Calculated properties

* Sc_Nb defect 4.6 Å below the Nb(110) surface: rev-vdW-DF2 z(Sc) − z(top atoms of clean surface) -4.54 Å, Sc displacement from the ideal lattice site 0.04 Å, shortest Sc–Nb distance 2.91 Å, Bader net atomic charge Q(Sc) 1.13 e, largest host-lattice atomic displacement u_max 0.10 Å
* InN:Sn (P6_3mc, N_Sn = 4.5×10²⁰ cm⁻³, substitutional on 1.39% of the In sublattice), periodic array of neutral dopants, at the undoped r2SCAN lattice, no spin-orbit coupling: r2SCAN meta-GGA (remark: not checked against measurements) n/N_D 1
* clean (110) surface of tungsten, band of the antisymmetric Ru-C stretch of CH2 bonded to C and Ru (mixed with the skeletal bend at C bonded to three C and Ru; torsion of CH3 bonded to C; 2 modes per cell) at the reacting site after the step Ru(dmbd)(CO)3 → Ru(dmbd)(CO)2* + CO* (dmbd = 2,3-dimethylbutadiene), 1.1 nm² cell: DFT (PBEsol) (remark: the product may have lower forms) average length of the bonds undergoing the stretching vibration 2.194 Å
* a-InZnO (In:Zn = 1:5), Zn atom (bonded to 4 O; 3.81 Å from the defect) at an O vacancy holding one H (charge -1; as H on metal; the missing O was bonded to 1 In and 3 Zn; nearest metals Zn at 1.6 Å, Zn at 1.9 Å, In at 2.1 Å, Zn at 2.5 Å and Zn at 3.1 Å): r2SCAN meta-GGA (remark: such values missed their lab check; a learned potential made the glass; it may ionize in a larger cell; metals trap two of the electrons, and in HSE06 such forms are almost never as stable as charge +1) electric quadrupole interaction constant C_Q(⁶⁷Zn) 26.6 MHz, EFG asymmetry parameter η 0.55
* gas-phase abstraction Rh(EtCp)(CO)2 + H → Rh(cyclo[C(CHCH3)CHCHCHCH])(CO)2 + H2: transition-state theory with Eckart tunneling on PBE0-D3(BJ)//ωB97X-D3(BJ) (remark: not checked against measurements) log₁₀ of the rate coefficient in cm³ molecule⁻¹ s⁻¹ at 100 °C in the high-pressure limit -12.2, log₁₀ of the rate coefficient in cm³ molecule⁻¹ s⁻¹ at 200 °C in the high-pressure limit -11.9, log₁₀ of the rate coefficient in cm³ molecule⁻¹ s⁻¹ at 300 °C in the high-pressure limit -11.7, log₁₀ of the rate coefficient in cm³ molecule⁻¹ s⁻¹ at 400 °C in the high-pressure limit -11.5
* MgO (space group Fm-3m), N on O's site next to interstitial H, charge +1, Cs but nearly C3v symmetry, atom: the defect's N, with 1 H and 6 Mg as neighbours: r2SCAN meta-GGA largest principal self-force constant with all other atoms frozen 46.3 eV/Å², second-largest eigenvalue of the single-atom Hessian (all other atoms frozen) 9.82 eV/Å², smallest eigenvalue of the on-site force-constant matrix with all other atoms held fixed 8.12 eV/Å²
* gas-phase addition pathway from MoO₂Cl₂ + GeH₄ to Mo(GeH₃O)(OH)Cl₂: transition-state theory with Eckart tunneling on PBE0-D3(BJ)//ωB97X-D3(BJ) (remark: not checked against measurements; needs a change of spin, so may be far slower; may be far slower at low pressure; a path in another spin may be far faster) log10 k (k in cm³ molecule⁻¹ s⁻¹, 100 °C, singlet path, high-pressure limit) -34.7, log10 k (k in cm³ molecule⁻¹ s⁻¹, 200 °C, singlet path, high-pressure limit) -30.3, log10 k (k in cm³ molecule⁻¹ s⁻¹, 300 °C, singlet path, high-pressure limit) -27.3, log10 k (k in cm³ molecule⁻¹ s⁻¹, 400 °C, singlet path, high-pressure limit) -25.2
* parallel bilayer of GaSe-type AlSe on GaSe in AbbA BccB stacking, sites lettered from the bottom, anions in capitals, strained to a common lattice: rev-vdW-DF2 (remark: not checked against measurements) theoretical band gap E_g 1.61 eV
* 4H-silicon carbide, native C interstitial paired with a native C interstitial, net spin 0 μB at charge +2 and 1 μB at charge +1: HISS (remark: such values missed their lab check) vertical emission energy for radiative electron capture at charge state +2 2.44 eV, Franck-Condon photoionization energy for hole release from charge +2 1.24 eV
* HfSiO₄ (hafnium orthosilicate) (space group I4₁/amd), interstitial Fe, in the lowest form on its migration path: r2SCAN meta-GGA (remark: not checked against measurements) defect relaxation volume for q = 0 7.7 Å³
* In-Ga-Zn oxide (amorphous, 1:4:1 metal atomic ratio), O atom (bonded to 1 In and 2 Ga; 3.98 Å from the defect) at interstitial H (charge -1; as H on metal; nearest metals In at 1.8 Å, In at 3.0 Å, Ga at 3.1 Å, Ga at 3.2 Å and Ga at 3.2 Å): r2SCAN meta-GGA (remark: not checked against measurements; a learned potential made the glass; usually not the lowest form at this charge; includes a lasting rearrangement of the glass; without the cell's charged background, about 0.2 eV higher per unit of positive charge; with the core hole its sign may differ) initial-state chemical shift of the O 1s binding energy from its mean in the defect-free film 0.19 eV, defect-induced initial-state shift in the O 1s binding energy of the same atom -0.29 eV
* reaction Ir(EtCp)(chd)* → Ir(cyclo[CH2CHCHCHCHCH])(EtCp)* + H* on Ir(211) precovered with 7.7 CO per nm², 1.82 nm² cell, chd: 1,3-cyclohexadiene: harmonic transition-state theory on RPBE//rev-vdW-DF2 (remark: an adsorbate's ring lies on the surface, and has nearly left its metal; may be too fast, as any rise to the separated fragments isn't counted; the reactant is unbound in this method, so this means little) log10 k_fwd (s⁻¹) at 200 °C 7.2, log10 k_fwd (s⁻¹) at 300 °C 8.2, log10 k_fwd (s⁻¹) at 400 °C 8.9
* a-InGaO (In:Ga = 1:2), O atom (of a hydroxyl; neighbours In at 2.16 Å (which has 6 O), In at 2.20 Å (5 O), Ga at 2.26 Å (6 O); H at 0.989 Å; 0.99 Å from the defect) at interstitial H (charge +1; as a hydroxyl; nearest metals Ga at 2.3 Å, In at 2.5 Å, In at 2.5 Å, Ga at 2.7 Å and Ga at 2.9 Å), 1 eV broadening, energy scale calibrated to ZnO's measured peak: LAK with a full core hole on r2SCAN geometries (remark: not checked against measurements; a learned potential made the glass) O K-edge XANES peak height (absolute cross section, peak 1 of 2) 1.33 Mb, O K-edge XAS peak cross-section (peak 2 of 2) 1.09 Mb
* the gas-phase reaction In(SiH3)Cl2 → In(SiH3)Cl + Cl: a collision-limit estimate on CCSD(T)//PBE0-D3(BJ) (remark: not checked against measurements) log10 of the upper-bound first-order rate constant (s⁻¹) in the high-pressure limit at 200 °C -24.3, log10 of the upper-bound first-order rate constant (s⁻¹) in the high-pressure limit at 300 °C -17.1, log10 of the upper-bound first-order rate constant (s⁻¹) in the high-pressure limit at 400 °C -12.0
* MoOCl₄* → MoOCl₃* + Cl* on Mo(321) precovered with 7.2 CH₃/nm², 1.11 nm² cell: harmonic transition-state theory on RPBE//rev-vdW-DF2 (remark: the layer rearranges into a higher form than its reference, and a lower one may exist; the saddle has no imaginary mode on a rigid slab; the search may have missed a lower arrangement of the layer; may be too fast, as any rise to the separated fragments isn't counted; the reactant is unbound in this method, so this means little) log10 k_fwd (s⁻¹) at 200 °C 9.6, log10 k_fwd (s⁻¹) at 300 °C 10.2, log10 k_fwd (s⁻¹) at 400 °C 10.6
* reaction Al(N(CH3)2)2(Me-amd)* → Al(N(CH3)2)2* + Me-amd* on Al-terminated NiAl(100), Me-amd: N,N'-dimethylacetamidinate: harmonic transition-state theory on rev-vdW-DF2 (remark: this method missed its lab check on barriers; the barrier may be far too high, as the path may not begin at the reactant's lowest pose) log10 k_fwd (s⁻¹) at 200 °C 6.1, log10 k_fwd (s⁻¹) at 300 °C 7.4, log10 k_fwd (s⁻¹) at 400 °C 8.2, log₁₀(k_−1/s⁻¹), reverse step, per site with θ = 1 for each reacting adsorbate, T = 300 °C 5.0, log10 of the probability of reaction per surface impingement from the gas at 300 °C 0.0
* In-Ga-Zn oxide (amorphous, 1:2:1 metal atomic ratio), Zn atom (bonded to 4 O; 3.86 Å from the defect) at interstitial H (charge -1; as a hydroxyl; nearest metals Ga at 2.4 Å, Ga at 2.4 Å, In at 2.8 Å, Ga at 2.9 Å and Ga at 3.0 Å): LAK on r2SCAN geometries (remark: such values missed their lab check; a learned potential made the glass; it may ionize in a larger cell; metals trap two of the electrons, and in HSE06 such forms are almost never as stable as charge +1; includes a lasting rearrangement of the glass) electric quadrupole interaction constant C_Q(⁶⁷Zn) -19.7 MHz
* amorphous In-Ga-Zn oxide (In:Ga:Zn = 2:3:1), In atom (neighbours O at 2.02, 2.09, 2.10, 2.11 and 2.48 Å; nearest metal Ga at 3.13 Å; 5.6 Å from the defect) at an O vacancy holding one H (charge 0; as H on metal; the missing O was bonded to 1 In, 2 Ga and 1 Zn; nearest metals Ga at 1.9 Å, Zn at 2.1 Å, Ga at 2.5 Å, In at 2.7 Å and Ga at 3.3 Å): HSE06 on r2SCAN geometries (remark: a learned potential made the glass; it may ionize in a larger cell; this form is never the stable one in HSE06) s-like net spin within the atom's PAW radius 0.006 electrons, p spin population ρ_p inside the atom's PAW sphere 0.003 electrons, d contribution to the atomic spin moment inside the PAW sphere 0.001 electrons
* α-Al2O3 (space group R-3c), C on Al's site next to C on Al's site, charge -2, Ci symmetry, local vibrational mode: the highest of 5, shared by the defect's C and C: PBEsol at r2SCAN's lattice (remark: its lab check passed, but had no case like this) harmonic vibrational wavenumber 1893 1/cm
* a perfect crystal of L12 Al3Sc, pulled normal to (210) at 0 K with the lateral lattice held and no shear, in its smallest cell, which allows no slip: DFT (PBEsol) (remark: not checked against measurements) ideal tensile strength σ_max (peak normal stress) 16.6 GPa
* layered hexagonal (held flat) AlN with Hf on 6.25% of the cation sites and compensating vacancies on 2.08% of the cation sites, clamped to the wurtzite phase's (0001) plane at +1% biaxial strain, one quasi-random Al44Hf3N48 cell: r2SCAN meta-GGA (remark: not checked against measurements) cell parameter a 3.174 Å, unit-cell parameter c 4.442 Å
* atomic F adsorbate on the Pd(111) slab, the most weakly bound atom of an adsorbed layer of 5.0 F atoms/nm² (3 per cell), with the others left on the surface, most stable site: rev-vdW-DF2 z(F) − z(top atoms of clean surface) 1.53 Å, shortest F–Pd distance 2.25 Å, nearest-neighbor F–F distance between this atom and the rest of the layer 4.79 Å, Bader net atomic charge Q(F) -0.58 e
* Ti (space group P63/mmc), Ni migration by the vacancy mechanism, on Ti's site, paired with a vacancy of Ti: RPBE on r2SCAN geometries (remark: not checked against measurements) vacancy–solute binding energy, positive for attraction 0.07 eV
* C on O's site near the interface of amorphous Al2O3 on β-Ga2O3(-201), 0.8 Å into the β-Ga2O3 from interface 1: HSE06 hybrid DFT (remark: one site in one model; includes a wider rearrangement of the stack; this method missed its lab check) ε(+4/0) above the β-Ga₂O₃ valence band maximum 2.91 eV
* antiferrodistortive strontium titanium oxide, Ti-site Ir, charge +2, spin 3/2, about C1 symmetry, nucleus: Sr with 12 O at 2.66 to 2.83 Å, 3.37 Å from the atom with the most spin: r2SCAN on HSE06 geometries (remark: some of the distortion may be the host's own) C_Q(⁸⁷Sr) 13.7 MHz, net spin within the atom's Voronoi cell 0.004 electrons
* gaseous Ni(CO)2(SMe2), name: dicarbonyl(dimethyl sulfide)nickel: binary-encounter-Bethe (BEB) theory on G0W0 levels//ωB97X-D3(BJ) (remark: not checked against measurements) total electron-impact ionization cross section at the peak 20.6 Å², energy of the electron-impact ionisation cross-section maximum 88 eV
* otherwise H-covered Si(110), band of the antisymmetric deformation of CH3 bonded to Si (2 modes per cell) at the reacting site before the step SiH2CH3* → SiH* + CH4(g) (at two bonded surface atoms (Si-SiH2CH3 and Si-H)), 1.3 nm² cell: DFT (PBEsol) (remark: not checked against measurements) IR intensity per cell from the dynamic dipole normal to the surface 1.1 km/mol
* Ru_2 on hydroxylated monoclinic HfO₂(-111) (2.3 terminal, 2.3 bridging OH per nm²), unreacted with the surface: HSE06+D3(BJ)//r2SCAN+rVV10 (remark: the same calculation in r2SCAN+rVV10 missed its lab check; rests on an intact structure that is metastable against reacting with the surface) energy of the non-flat (heaped or upright) geometry referenced to the flat-lying geometry 0.53 eV
* α-cristobalite SiO₂(101) with a single-silanol surface concentration of 4.9 × 10¹⁴ cm⁻², reaction Si-O-H* + LaCp3 → Si-O-La(C5H5)2* + CpH (next cycle's ligand exchange; following O-H* + SiCl4 → O-SiCl3* + HCl and then O-SiCl3* + H2O → O-SiCl2(OH)* + HCl and then O-SiCl2(OH)* + H2O → O-SiCl(OH)2* + HCl and then O-SiCl(OH)2* + H2O → O-Si(OH)3* + HCl; the grafted Si is bonded to one O of the surface), 1.63 nm² cell: transition-state theory on HSE06-D3(BJ)//r2SCAN+rVV10 (remark: r2SCAN+rVV10 missed its lab check on barriers; the products lie above the transition state) decadic logarithm of the unimolecular rate constant (s⁻¹) for reaction of the adsorbed complex at 100 °C 5.2, decadic logarithm of the unimolecular rate constant (s⁻¹) for reaction of the adsorbed complex at 200 °C 6.9, decadic logarithm of the unimolecular rate constant (s⁻¹) for reaction of the adsorbed complex at 300 °C 8.0, decadic logarithm of the unimolecular rate constant (s⁻¹) for reaction of the adsorbed complex at 400 °C 8.8
* a-InZnO (In:Zn = 5:1), Zn atom (bonded to 5 O at 1.93 to 2.14 Å), defect-free, quenched sample 4: r2SCAN with semicore states (remark: such values missed their lab check; a learned potential made the glass) electric quadrupole interaction constant C_Q(⁶⁷Zn) -13.4 MHz
* hexagonal AlN (P63mc) with Ga substituting for 2.78% of the Al atoms (1.3×10²¹ cm⁻³), periodic array of neutral dopants, at the undoped r2SCAN lattice, no spin-orbit coupling: TASK on r2SCAN geometries (remark: not checked against measurements) number of itinerant carriers in the host bands per dopant 0.00
* amorphous In-Zn oxide (In:Zn = 1:2), O atom (bonded to 1 In and 3 Zn at 1.95 to 2.13 Å), defect-free, quenched sample 6: r2SCAN with semicore states (remark: such values missed their lab check; a learned potential made the glass) ¹⁷O quadrupole coupling constant (C_Q) -3.16 MHz